DFT results

Calculations on the aqueous cleavage of the Sn-O bond of Sn(OH)3-OIn(OH)2(H2O) (a cluster model of an oxide of In, Ga, Zn or Sn, such as IGZO or ITO) by water (3 further explicit waters, in pure water, hydrolysis) with LC-ωPBE-D3(BJ)/SMD//B3LYP-D4 (remark: this method missed its lab check; includes the metal's uptake of water; the metal may hold too few waters; forms with a further bridge, which can be much lower, were left out) yield a Gibbs free energy of activation for Sn–O bond cleavage at 25 °C relative to the separated reactants of -45.0 kJ/mol and a Gibbs free energy change from the separated reactants to the product complex at 25 °C of -63.0 kJ/mol.
Calculations on OH⁻-mediated Ti–O bond scission in the TiO₂ model cluster TiF₃-OTi(OH)₃ in water (reactants plus 3 explicit H2O, etchant conc. 1 M, hydrolysis route) with ωB97M-V/C-PCM//B3LYP-D4 (remark: this method missed its lab check; no saddle was found, so a constrained structure stands in for it; includes the metal's uptake of water; the metal may hold too few waters; forms with a further bridge, which can be much lower, were left out) yield a Gibbs free energy of activation for Ti–O bond cleavage at 25 °C relative to the separated reactants of -72.8 kJ/mol.
With ωB97M-V/SMD//B3LYP-D4, we obtain for the Ti-N bond-breaking reaction in wet etching of an oxidized titanium nitride surface (modeled as the cluster TiF₃-NHTi(OH)₃) by aqueous OH⁻ (reactants plus 3 explicit H2O, etchant conc. 1 M, hydrolysis route) (remark: this method missed its lab check; no saddle was found, so a constrained structure stands in for it; includes the metal's uptake of water; the metal may hold too few waters; forms with a further bridge, which can be much lower, were left out) a Gibbs free energy of activation for Ti–N bond cleavage at 25 °C relative to the separated reactants of -120.8 kJ/mol.
Calculations on NH₃-assisted hydrolysis of the Ti–O bond in the TiO₂ cluster model Ti(OH)₃-OTi(OH)₃ in aqueous solution (reactants plus 3 explicit H2O, etchant conc. 1 M, hydrolysis route) with r²SCAN-D4/SMD//B3LYP-D4 (remark: this method missed its lab check; includes the metal's uptake of water; the metal may hold too few waters; forms with a further bridge, which can be much lower, were left out) yield a Gibbs free energy of activation for Ti–O bond cleavage at 25 °C relative to the separated reactants of 15.8 kJ/mol.